First-principles data

PbP in C2/m by rVV10 => V/N 27.3 Å³/atom
Al4V4Nb3Ta in Pmm2 by BEEF-vdW => V/N 15.7 Å³/atom